First-principles data

According to PBEsol ΔSCF on r²SCAN+rVV10 geometries, a C atom (in CO; bonded to O, and to 3 Co of the surface; one of 2 alike) of the adsorbed product of the step W(CO)5* → W(CO)4* + CO* (earlier: W(CO)6 dissociates at its bond to CO) on clean Co(0001) surface (θ = 1.19 nm⁻²) (remark: its lab check passed, but had no case like this; the product may have lower forms) has a core-level C 1s binding energy (from the Fermi level, calibrated to one measured line) of 285.41 eV.
At the HSE06 ΔSCF on r²SCAN+rVV10 geometries level, a C atom (in C8H20HfN2; bonded to 2 H, N and C; C-N 1.47 Å, C-C 1.53 Å; one of 3 alike) of the adsorbed product of the step O-Hf(NEt2)3* + H → O-Hf(NEt2)2* + HNEt2 (earlier: Hf(NEt2)4 binds at O-H and loses NEt2 as HNEt2) on α-cristobalite SiO2(101) with 4.9 single silanols per nm² (coverage 0.61 per nm²) (remark: its lab check passed, but had no case like this; the product may have lower forms) shows a core-level C 1s binding energy (from the vacuum level of the adsorbate-free surface, calibrated to one measured line) of 290.51 eV.